First-principles data

Formula  Case  Theory  Remark  Result
(CH₃)₃CNH₂ adsorbed on Rh(111) with a precoverage of 3.0 PF₃ nm⁻²  A = 1.01 nm²  rev-vdW-DF2  this method missed its lab check on clean surfaces  E_ads (negative if bound) -1.68 eV; coverage-induced change in adsorption energy from the clean surface (positive if weaker) -0.24 eV
MoCl₅/bixbyite-In₂O₃(111) (clean surface)  non-dissociative adsorption, θ = 0.56 nm⁻²  r2SCAN+rVV10  not checked against measurements; partly dissociated, with a bond stretched by over 18%; at best metastable, as a reacted form is lower in r2SCAN+rVV10; a bond of the surface opens  adsorption energy E_ads (negative = exothermic) -3.13 eV